Simulation summary

Within HSE, MgCo2O4 [Fd-3m] is found to have a calculated minimum direct energy gap of 4.16 eV and a calculated band gap including spin-orbit coupling of 4.15 eV.
beta-SrUO4 was studied in HSE, where its calculated minimum direct energy gap equals 4.04 eV, its calculated band gap including spin-orbit coupling equals 3.47 eV and its calculated smallest same-k valence-to-conduction gap with SOC equals 3.47 eV.
Within GW (G0W0 from r2SCAN), BaNb2O4 [Pbcm] is found to have a calculated minimum direct energy gap of 1.46 eV, a Z factor at the valence band edge of 0.75, a quasiparticle residue at the bottom of the conduction band of 0.79, a calculated band gap including spin-orbit coupling of 1.38 eV and a calculated smallest same-k valence-to-conduction gap with SOC of 1.46 eV.
Within GW (G0W0 from r2SCAN), Ba2MgF6 [I4/mmm] is found to have a calculated minimum direct energy gap of 11.05 eV, a Z factor at the valence band edge of 0.80, a quasiparticle residue at the bottom of the conduction band of 0.88, a calculated band gap including spin-orbit coupling of 10.99 eV and a calculated smallest same-k valence-to-conduction gap with SOC of 11.01 eV.
Within HSE, Tl5MnCl8 [Cmmm] is found to have a calculated minimum direct energy gap of 0.92 eV and a calculated band gap including spin-orbit coupling of 0.92 eV.
Within HSE, BaSc2Se4 [Pnma] is found to have a calculated minimum direct energy gap of 1.75 eV and a calculated band gap including spin-orbit coupling of 1.65 eV.
Within r2SCAN+rVV10, TlTe2S4 [C2] is found to have a calculated minimum direct energy gap of 1.07 eV and a calculated band gap including spin-orbit coupling of 0.73 eV.
Within HSE, BaLaON [Pmc21] is found to have a calculated minimum direct energy gap of 2.37 eV and a calculated band gap including spin-orbit coupling of 2.11 eV.
Within HSE, Na4LiCuF8 [Cmmm] is found to have a calculated minimum direct energy gap of 4.13 eV.
Na2ScCrS4 [P2/m] was studied in HSE, where its calculated minimum direct energy gap equals 2.56 eV.
Within HSE, CuTaO3F [P-1] is found to have a calculated minimum direct energy gap of 4.32 eV and a calculated band gap including spin-orbit coupling of 4.19 eV.
Within HSE, C8H8N2O2 [P-1] is found to have a calculated minimum direct energy gap of 3.86 eV and a calculated band gap including spin-orbit coupling of 3.86 eV.
Within HSE, Cu2GeTeSe2 [Imm2] is found to have a calculated minimum direct energy gap of 0.58 eV, a calculated band gap including spin-orbit coupling of 0.40 eV and a calculated smallest same-k valence-to-conduction gap with SOC of 0.50 eV.
TiTa2O6 [P42/mnm] was studied in HSE, where its calculated minimum direct energy gap equals 0.94 eV and its calculated band gap including spin-orbit coupling equals 0.94 eV.
Ca2SeF2 [I4/mmm] was studied in r²SCAN, where its calculated minimum direct energy gap equals 3.53 eV.
Rb2Sr(SeO4)2 [R-3m] was studied in HSE, where its calculated minimum direct energy gap equals 6.07 eV and its calculated band gap including spin-orbit coupling equals 6.07 eV.
CaGa2O4 [Pbcm] was studied in HSE, where its calculated minimum direct energy gap equals 4.27 eV and its calculated band gap including spin-orbit coupling equals 4.27 eV.
Within r²SCAN, CaMgVO4F [C2/c] is found to have a calculated minimum direct energy gap of 4.25 eV.
Within HSE, NiIn2Se4 [P1] is found to have a calculated minimum direct energy gap of 1.82 eV.
Tl2AgInF6 [Fm-3m] was studied in r²SCAN, where its calculated minimum direct energy gap equals 2.61 eV and its calculated band gap including spin-orbit coupling equals 2.40 eV.
AgFe3(SO4)2(OH)6 [R-3m] was studied in HSE, where its calculated minimum direct energy gap equals 3.56 eV.
InI2 [Pnna] was studied in HSE, where its calculated minimum direct energy gap equals 2.21 eV, its calculated band gap including spin-orbit coupling equals 2.17 eV and its calculated smallest same-k valence-to-conduction gap with SOC equals 2.17 eV.
GdAu2(SO4)4 [C2/m] was studied in HSE, where its calculated minimum direct energy gap equals 2.08 eV and its calculated band gap including spin-orbit coupling equals 1.94 eV.
Cs5CdNi4F15 [P63/mmc] was studied in HSE, where its calculated minimum direct energy gap equals 5.96 eV.